## SiGe (C2/m), (001) surface, 10.2 Å film, hydrogen-capped
DFT-PBE results
distance between the film's outermost nuclei other than H: 8.677 Å
shortest distance between two atoms other than H: 2.368 Å